amorphous SiO₂ surface bearing 4.1 OH groups per nm², reaction [C2H3O2]* + Ru(EtCp)(NC4H4) → EtCp* + [C2H3O2]Ru(NC4H4) (Ru(EtCp)(NC4H4) = (ethylcyclopentadienyl)(pyrrolyl)ruthenium) at a full inhibitor layer of acetic acid (bound by AcOH + OH* → C2H3O2* + H2O; 3.4 per nm²), less one molecule per cell,, lateral cell area: 1.45 nm² by ωB97M-V//r2SCAN+rVV10 (remark: not checked against measurements; one patch of a glass that a learned potential made; the slab has a lower form) -> reaction energy from the separated reactants to the adsorbed products 1.52 eV, overall reaction energy, separated reactants to separated products 3.02 eV
TaF₅* + SiH₃* → TaF₄* + SiH₃F* step on the (101̄2) surface of TaSi₂ with Si termination by optB88-vdW//rev-vdW-DF2 (remark: this method puts whole depositions too far uphill) -> surface reaction energy ΔE, each adsorbate in its own cell -0.20 eV
a-SiCN:H with 39 at.% H (modeled as Si₃₆N₂₂C₂₈H₅₄), reaction Si-N + H2S → Si-SH + H-N of one molecule with one Si-N bond, attack on Si with 2 N and 2 C neighbours at one 1.77 Å bond selected for a low-lying transition state, the departing N having 1 H and 2 Si neighbours at 116° and 118° to the bond by r2SCAN on r2SCAN+rVV10 geometries (remark: the same calculation in r2SCAN+rVV10 missed its lab check on reaction energies; the glass is a bond-switching model; the attacked bond doesn't fully break) -> ΔE_rxn (vs. free molecule + empty glass, negative = favourable) -0.09 eV
amorphous HfO₂ surface bearing 6.7 OH groups per nm², reaction [C4H10O3Si]H* + HfCp(NMe2)3 → [C4H10O3Si]Hf(C5H5)(NMe2)2* + HNMe2 (HfCp(NMe2)3 = (cyclopentadienyl)tris(dimethylamido)hafnium) at a full inhibitor layer of butyltrihydroxysilane (bound by Si(nBu)(OH)3 + OH* → SiC4H11O3* + H2O; 4.2 per nm²), less one molecule per cell,, lateral cell area: 1.19 nm² by optB88-vdW//r2SCAN+rVV10 (remark: not checked against measurements; one patch of a glass that a learned potential made; the reference layer relaxed to a lower form; the separated products may be too high) -> overall reaction energy, separated reactants to separated products -1.56 eV
bare Si(001)-2×1 surface, reaction SiH4(g) → SiH3* + H* (dissociative adsorption) at neighbouring atoms of two dimers in one row (bare Si and bare Si), 2.36 nm² slab cell by RPBE//r2SCAN+rVV10 (remark: not checked against measurements; a state with two lone dangling bonds may have a lower, spin-polarized form) -> reaction energy with the separated reactants as the zero of energy, to the product -1.39 eV
clean Mo(110) surface, reaction [C5H13O2Si]* + Mo(CO)6 → [C5H13O2Si]Mo(CO)5* + CO at a full inhibitor layer of trimethoxy(propyl)silane (bound by Si(nPr)(OMe)3 → SiC5H13O2* + CH2O* + ½ H2; 2.0 per nm²), lateral cell area: 1.54 nm² by optB88-vdW//r2SCAN+rVV10 (remark: not checked against measurements) -> reaction energy from the separated reactants to the adsorbed products -0.97 eV, overall reaction energy, separated reactants to separated products 0.86 eV
amorphous TiO2 with 4.1 OH per nm², reaction [C5H13O2Si]* + Ru(tmm)(CO)3 → [C5H13O2Si]Ru(tmm)(CO)2* + CO (Ru(tmm)(CO)3 = tricarbonyl(trimethylenemethane)ruthenium) at a full inhibitor layer of trimethoxy(propyl)silane (bound by Si(nPr)(OMe)3 + H* → SiC5H13O2* + CH4O; 2.0 per nm²), 1.46 nm² cell by optB88-vdW//r2SCAN+rVV10 (remark: not checked against measurements; one patch of a glass that a learned potential made) -> reaction energy from the separated reactants to the adsorbed products 0.44 eV, overall reaction energy, separated reactants to separated products 0.71 eV
the reaction CH3NH2* → CH3* + NH2* on Ni/Si-terminated NiSi(111) by r2SCAN+rVV10//rev-vdW-DF2 (remark: not checked against measurements) -> surface reaction energy ΔE, each adsorbate in its own cell -1.22 eV
amorphous InGaZnO₄ with 6.9 OH groups per square nanometer, reaction O-H* + O-Hf(NEtMe)3* → (O)2Hf(NEtMe)2* + HNEtMe (later ligand exchange; following O-H* + Hf(NEtMe)4 → O-Hf(NEtMe)3* + HNEtMe; the grafted Hf is bonded to two O of the surface), 1.16 nm² slab cell by RPBE//r2SCAN+rVV10 (remark: not checked against measurements; one patch of a glass that a learned potential made) -> energy change of reaction to the separated products at the most favorable site identified 0.34 eV
amorphous Al₂O₃ surface bearing 7.2 OH groups per nm², reaction [C5H7O2]* + Mo(C6H6)2 → [C5H7O2]Mo(C6H6)* + C6H6 at a full inhibitor layer of acetylacetone (enol) (bound by Hacac + OH* → C5H7O2* + H2O; 3.6 per nm²), less one molecule per cell,, lateral cell area: 1.11 nm² by optB88-vdW//r2SCAN+rVV10 (remark: not checked against measurements; a structure isn't fully relaxed; one patch of a glass that a learned potential made; the slab has a lower form) -> reaction energy from the separated reactants to the adsorbed products 0.22 eV, overall reaction energy, separated reactants to separated products 0.65 eV
dissociation of adsorbed CH₃OH into adsorbed CH₂OH and H on Ru(101̄5) with 1.8 preadsorbed ethylbenzene molecules per nm², 1.69 nm² cell, PhEt: ethylbenzene by rev-vdW-DF2 (remark: not checked against measurements) -> surface reaction energy ΔE, each adsorbate in its own cell -0.32 eV
loss of one Br atom from adsorbed Al(C₂H₅)Br to the Al/Sc-terminated Al₃Sc(111) surface, leaving Al(C₂H₅)* and Br* by r2SCAN+rVV10//rev-vdW-DF2 (remark: this method puts whole depositions too far uphill) -> surface reaction energy ΔE, each adsorbate in its own cell -0.10 eV
amorphous MoO3 with 4.1 OH per nm² (a model of molybdenum's native oxide), reaction [C5H7O2]* + Hf(NMe2)4 → NMe2* + [C5H7O2]Hf(NMe2)3* (Hf(NMe2)4 = tetrakis(dimethylamido)hafnium) at a full inhibitor layer of acetylacetone (enol) (bound by Hacac + OH* → C5H7O2* + H2O; 4.1 per nm²), less one molecule per cell,, 1.46 nm² cell by optB88-vdW//r2SCAN+rVV10 (remark: not checked against measurements; a product has no bond to the surface, and might desorb; one patch of a glass that a learned potential made; the inhibitor has turned some surface atoms into loose molecules, and may etch; the reference layer relaxed to a lower form) -> reaction energy from the separated reactants to the adsorbed products -1.58 eV
SiH₂F₂_ad → SiH₂F_ad + F_ad on IrSi (011) (Si-terminated, axes b < a < c) by RPBE//rev-vdW-DF2 (remark: not checked against measurements) -> surface reaction energy ΔE, each adsorbate in its own cell -1.33 eV
reaction Ti(N(CH3)2)N* → Ti(N(CH3)2)* + N* on N/Ti-terminated TiN(100) by RPBE//rev-vdW-DF2 (remark: this method puts whole depositions too far uphill) -> surface reaction energy ΔE, each adsorbate in its own cell 3.11 eV
CH₃CC* → CH₂CC* + H* on the Si-terminated tetragonal MoSi₂(112) surface by RPBE//rev-vdW-DF2 (remark: not checked against measurements; the surface itself rearranges) -> surface reaction energy ΔE, each adsorbate in its own cell 0.40 eV